compound & symmetry & system & theory & remark & result \\
\hline
the sixth transition state in the aqueous cleavage of the Si-N bond of Si(NH2)2F-N(SiH3)2 (a cluster model of silicon nitride) by H3PO4 with H3O⁺ & - & 3 further explicit waters, etchant at 1 mol/L, its parts already together, associative path; at this point: Si-N breaks & B3LYP-D4/C-PCM & - & Si–N(leaving group) distance 2.771 Å; unsigned wavenumber of the imaginary mode 58 cm^-1 \\
alpha-cristobalite SiO2 (101) surface, single silanol coverage 4.9 /nm² & - & reaction O-AlMeCl* + NH3 → O-AlCl(NH2)* + CH4 (co-reactant's ligand exchange; following O-H* + AlMe2Cl → O-AlMeCl* + CH4; the grafted Al is bonded to one O and one OH of the surface), surface cell area 1.63 nm² & transition-state theory on ωB97M-V//r2SCAN+rVV10 with a CCSD(T) cluster correction & r2SCAN+rVV10 missed its lab check on barriers & log10 of the gas-surface reaction rate in s⁻¹ per free site at a reactant gas pressure of 1 Torr and 300 °C -1.2; log10 of the gas-surface reaction rate in s⁻¹ per free site at a reactant gas pressure of 1 Torr and 400 °C -0.8; log10(k/s⁻¹) from the adsorbed state at 100 °C -7.0; log10(k/s⁻¹) from the adsorbed state at 200 °C -3.0; log10(k/s⁻¹) from the adsorbed state at 300 °C -0.5; log10(k/s⁻¹) from the adsorbed state at 400 °C 1.3 \\
germanium (100) surface (2×1) whose dimers each carry one hydrogen atom and one OH group, with all the groups on the same side of the row & - & surface O atom (bonded to 2 H; donating an H bond to Cl, donating an H bond to O; 0.4 Å below the adsorbate-free surface's top heavy atom) beside reacted HCl (split into Cl (on Ge) and H2O (with OH from the slab, with no bond to the surface)), adsorbate coverage of 0.78 per nm² & HSE06 ΔSCF on r2SCAN+rVV10 geometries & other products may be lower & O 1s BE (vs. E_vac of the adsorbate-free surface, one-point calibration to experiment) 536.80 eV \\
surface Al(CH3)3 splitting into Al(CH3)2 and CH3, all adsorbed, on Al/Ir-terminated IrAl(110) precovered with 7.8 CH3 per nm² & - & 1.02 nm² surface supercell & r2SCAN+rVV10//rev-vdW-DF2 & the same calculation in rev-vdW-DF2 missed its lab check on clean surfaces' barriers; the surface itself rearranges; the layer rearranges into a higher form than its reference, and a lower one may exist; getting through the layer probably has a higher barrier; no saddle was found on the path & energy of the highest point on the proposed path relative to the gas-phase reactant 0.95 eV \\
Si40O70 model of amorphous SiOₓ with x = 1.75 & - & reaction Si-O + H2 → Si-H + H-O of one molecule with one Si-O bond, min. found across such bonds & rev-vdW-DF2 on r2SCAN+rVV10 geometries & the same calculation in r2SCAN+rVV10 missed its lab check on reaction energies; the glass is a bond-switching model & ΔrE relative to the infinitely separated molecule and glass, negative if exoergic 0.48 eV \\
rutile GeO2 & #136 & Tc_{Ge}, charge -1, spin 1, about D2h symmetry, nucleus: O with 3 Ge at 1.85 to 1.93 Å, 3.47 Å from the atom with the most spin, mean of 4 alike & PBEsol on HSE06 geometries & - & isotropic ¹⁷O HFCC -2.80 MHz; axial component of the ¹⁷O hyperfine tensor, (A∥ − A_iso)/2 -0.28 MHz; CQ(¹⁷O) 7.75 MHz; net unpaired spin inside the atomic Voronoi polyhedron 0.002 electrons \\
Zn4SeS3 & P-43m & Ru on Zn's site, an ordered alloy & DFT-HSE06 & - & highest thermodynamically stable charge state 2 e; lowest charge state that is stable -1 e \\
single interstitial Zn atom in a-MgSiO3 & - & q = +1 e, Fermi level in mid-gap, arithmetic mean over the global-minimum sites of the cells & HSE06 on r2SCAN geometries & not checked against measurements; a learned potential made the glass & solution energy referenced to the isolated Zn atom -0.60 eV \\
BP (F-43m) with 3.12% of the B atoms replaced by Sn (1.3×10²¹ cm⁻³) & - & periodically repeated neutral dopants, lattice constants fixed at the undoped r2SCAN values, no SOC & DFT-r2SCAN & not checked against measurements & doping-induced valence band edge shift (aligned at the host cores) 0.027 eV; Bloch character retained by the valence band edge 94 %; atom-projected weight of Sn at the valence band edge EV 3.5 %; doping-induced conduction band edge shift (aligned at the host cores) -0.117 eV; CBM spectral weight 95 %; Sn contribution to the conduction band minimum 4.8 % \\
(001)-oriented ferroelectric KNbO3 film (P4mm) sandwiched between short-circuited ruthenium-terminated RuAl(001) electrodes & - & 16 cation planes thick, ending in NbO2 below and KO above, CsCl-type RuAl strained to fit the film, abrupt single-domain model, polarized away from the top interface, at the interface that the polarization points toward & r2SCAN+rVV10 & not checked against measurements; the electrode is strained by up to 5.8% & interfacial O–Ru contact density (O in the film, Ru in the electrode) 12.7 per nm²; d_min(O_film–Ru_electrode) 2.10 Å; mean separation of film O and electrode Ru atoms in contact across the interface 2.10 Å; interfacial Nb–Ru contact density (Nb in the film, Ru in the electrode) 25.4 per nm²; d_min(Nb_film–Ru_electrode) 2.78 Å; mean separation of film Nb and electrode Ru atoms in contact across the interface 2.78 Å \\
HF attack on a Si(OH)2F-OSi(OH)3 cluster representing SiO2 with Si–O bond rupture in aqueous medium & - & 6 extra explicit H2O, [etchant] = 1 M, associative pathway & r2SCAN-D4/SMD//B3LYP-D4 & this method missed its lab check & relative free energy of the product complex (PC) at 25 °C, with the sum of the isolated reactants set to zero 3.2 kJ/mol \\
In at the Mo(110)/TiN(111) coincidence interface with N-terminated TiN & - & solute coverage 1 atom per 0.98 nm², 14:13 coincidence cell, 0.8° rotation, TiN strained 0.2% and -2.7% & DFT-PBEsol & not checked against measurements; an idealized interface, with no sites tried inside the TiN & ΔE_seg for the most stable segregation site, bulk Mo substitutional reference (negative = attractive) -0.40 eV \\
a-InGaO (In:Ga = 3:1) & - & O atom (bonded to 3 In and 1 Ga at 1.83 to 2.55 Å), quenched, defect-free, sample ID 7 & r2SCAN with semicore states & such values missed their lab check; a learned potential made the glass & NQCC C_Q for ¹⁷O 2.79 MHz \\
a shorted capacitor of polar (Pca21) Hf0.5Zr0.5O2 (001) between Ti-ended TiN(111) electrodes & - & 8 cation planes thick, ordered alloy, rock-salt TiN strained to fit the film, abrupt single-domain model, polarization counted from cubic fluorite, with 1/2 F added for each outermost cation at its top interface, polarized away from the top interface & spin-polarized r2SCAN+rVV10 on geometries relaxed without spin & the same calculation in HSE06 missed its lab check & Schottky barrier for electrons ΦBn (P away from the contact) 0.66 eV; electron barrier height for polarization directed toward the interface 0.38 eV \\
amorphous 5:1:6 indium-gallium-zinc oxide & - & O atom (bonded to 2 In, 1 Ga and 1 Zn; 3.11 Å from the defect) at an O vacancy holding one H (charge -1; as H on metal; the missing O was bonded to 4 In; nearest metals In at 1.5 Å, In at 2.1 Å, In at 2.2 Å, In at 2.5 Å and Zn at 3.7 Å) & HSE06 on r2SCAN geometries & such values missed their lab check; a learned potential made the glass; it may ionize in a larger cell; metals trap two of the electrons, and in HSE06 such forms are almost never as stable as charge +1 & NQCC C_Q for ¹⁷O 2.57 MHz \\
Al1 Rh1 & #221 & vacancy-assisted Y migration, replacing rhodium, with a rhodium-site vacancy as its partner & DFT-r2SCAN & not checked against measurements; an upper bound; activation energies built on it missed their lab check & barrier to long-range 3D migration 3.76 eV; E_saddle,max (solute hops) − E_min (solute–vacancy pair) 1.85 eV \\
SF6 adsorbate on a fluorinated wurtzite-type ZnO(10-10) slab, 11.9 F atoms/nm² & - & 0.75 intact molecules per nm² & r2SCAN+rVV10 & not checked against measurements; the surface is metastable, as it has a lower form & ΔE_ads (negative means binding) -0.37 eV \\
F/NH-terminated β-Si3N4(0001) (6.0 F/nm², 6.0 NH/nm²) after adsorption of 4.0 HF/nm² & - & removal of one surface atom as SiF4(g), surface unit cell of 1.50 nm² & rev-vdW-DF2//r2SCAN+rVV10 & not checked against measurements; a rebuilt layer, which a real surface needn't reach; an upper bound & minimum removal energy over the sites sampled, any ligands coming from the surface 3.24 eV \\
wurtzite AlN & P63mc & Co on Al's site, net spin 4 μB at charge 0 and 3 μB at charge -1 & DD-r2SCAN & - & (0/-) CTL above the VBM 2.50 eV; (0/-) CTL below the CBM 4.15 eV \\
adsorbate-free Al(111) & - & band of the skeletal bend at C bonded to Mo and O (mixed with the skeletal bend at Mo bonded to three Al and five C; the 2nd highest in wavenumber of 4 such; 4 modes per cell) at the reacting site after the step Mo(CO)6 → Mo(CO)5* + CO*, 1.1 nm² supercell & r2SCAN+rVV10 & the product may have lower forms & participation of the named motion in the band 66 % \\
a-InGaO (In:Ga = 1:1) & - & O atom (bonded to 2 In and 1 Ga; 3.21 Å from the defect) at interstitial H (charge -1; as H on metal; nearest metals In at 1.8 Å, In at 2.1 Å, In at 3.1 Å, Ga at 3.3 Å and Ga at 3.3 Å) & HSE06 on r2SCAN geometries & such values missed their lab check; a learned potential made the glass; usually not the lowest form at this charge; includes a lasting rearrangement of the glass & NQCC C_Q for ¹⁷O 2.94 MHz \\
Ru(0001), with a quarter layer of O in hcp hollows (2×2) & - & C atom (bonded to 2 H and 2 F) of intact adsorbed CH2F2, coverage 0.99 per nm² & r2SCAN ΔSCF on r2SCAN+rVV10 geometries & its lab check passed, but had no case like this & EB(C 1s) (EF = 0, calibrated to one experimental line) 289.28 eV \\
amorphous 3:1:1 indium-gallium-zinc oxide & - & Zn atom (bonded to 4 O at 1.87 to 1.98 Å), quenched, defect-free, sample ID 8 & r2SCAN with semicore states & such values missed their lab check; a learned potential made the glass & ⁶⁷Zn quadrupole coupling C_Q (eQV_zz/h) -16.4 MHz \\
ordered Sc0.125Al0.875N & #8 & Ca_{Al}, ordered-alloy cell, site 2a, N coordination number 4, mean distance to these N atoms 1.91 Å, with elemental reference states as the atomic chemical potentials & rev-vdW-DF2 with HSE06 band edges & not converged with the cell's size; not checked against measurements & formation energy ΔEf with the Fermi level at the center of the bandgap 2.25 eV; q minimizing the formation energy E_f(q) at EF = Eg/2 above the VBM -1 e \\
Ga-substituted diamond (Fd-3m, Ga/(Ga+C) = 3.12%, Ga content 5.5×10²¹ cm⁻³) & - & periodically repeated neutral dopants, lattice constants fixed at the undoped r2SCAN values, no SOC & TASK on r2SCAN geometries & not checked against measurements; its carriers are neither clearly free nor bound; the valence band edge is ill-defined & calculated mean energy of the in-gap impurity band above the valence band maximum 0.17 eV; calculated lower edge of the in-gap impurity band relative to the VBM -0.55 eV; calculated E_top − E_VBM for the impurity band in the gap 0.95 eV; in-gap impurity band (IB) occupancy 59 %; fraction of the in-gap impurity band localized on Ga 20 %; projection of the in-gap impurity band onto the atoms adjacent to Ga 32 % \\
alpha-Al2O3 & #167 & Ga_{Al}-Ga_{Al} pair, charge -1, spin 1/2, about C1 symmetry, nucleus: O with 2 Al at 1.79 to 1.86 Å and 2 Ga at 1.99 to 2.00 Å, 2.0 Å from the atom with the most spin & DFT-HSE06 & this charge is never the stable one & isotropic ¹⁷O HFCC -186 MHz; axial component of the ¹⁷O hyperfine tensor, (A∥ − A_iso)/2 -15.9 MHz; net unpaired spin inside the atomic Voronoi polyhedron 0.108 electrons; spin-up minus spin-down s occupation in the atom's PAW sphere 0.020 electrons; net p-electron spin within the atom's projector augmented-wave sphere 0.073 electrons \\
a Ga vacancy near the interface of pseudomorphic Al0.25Ga0.75N on GaN(0001) & - & 1.6 Å into the Al0.25Ga0.75N from interface 1, the Ga face, (0001), of GaN against Al0.25Ga0.75N, at a site bonded to 4 N & DFT-HSE06 & one site in one model; this method missed its lab check & effective correlation energy U for defect charge q = -1 0.35 eV; effective correlation energy U for defect charge q = -2 0.50 eV \\
Mg1 O1 & - & Ga_{Mg}-V_{Mg} pair, charge -1, atom: O with 5 Mg at 1.98 to 2.05 Å, 2.2 Å from the defect & r2SCAN ΔSCF & such values missed their lab check & change in oxygen 1s binding energy from its perfect-crystal value -1.14 eV; initial-state term of ΔEB(O 1s) (defective minus perfect crystal) -1.22 eV; final-state term of the O 1s CLS (referenced to the defect-free bulk) 0.08 eV \\
a-InZnO (In:Zn = 5:1) & - & Zn atom (bonded to 4 O at 1.89 to 2.15 Å), quenched, defect-free, sample ID 5 & r2SCAN with semicore states & such values missed their lab check; a learned potential made the glass & ⁶⁷Zn quadrupole coupling C_Q (eQV_zz/h) 24.2 MHz \\
gas-phase ion-pair formation e⁻ + SiCl3(iPr-amd) → SiCl3⁻ + iPr-amd⁺ (rearranged) + e⁻ & - & iPr-amd: N,N'-diisopropylacetamidinato & B2GP-PLYP-D3(BJ)//ωB97X-D3(BJ) & not checked against measurements & 0 K thermochemical threshold energy 6.93 eV \\
MgAl2O4 with an amorphous structure & - & reaction Mg-O + HF → Mg-F + H-O of one molecule with one Mg-O bond, one 2.32-Å bond chosen as typical, the Mg under attack bonded to 6 O, the departing O to 2 Al and 2 Mg at 84°, 91° and 134° to that bond, in the reacted structure & r2SCAN+rVV10 & a learned potential made the glass; other bonds change too; the molecule falls apart with no barrier & q_Bader(attacked Mg) 1.70 e; partial charge (Bader) on the leaving O -1.54 e; q_Bader(F of the molecule) -0.91 e; partial charge (Bader) on the transferred H 0.65 e \\
interstitial oxygen in amorphous indium gallium zinc oxide (In:Ga:Zn = 4:2:3) & - & at a site where it rests at charge 0 as a peroxide ion, with O bonded to In at 2.14 Å, In at 2.25 Å, In at 2.34 Å, and O bonded to In at 2.15 Å & DFT-r2SCAN & a learned potential made the glass; not checked against measurements, and a related check on crystals missed; the RPA puts such levels lower in energy; one site in one model; includes a lasting rearrangement of the glass & (0/2-) CTL below the CBM 0.44 eV \\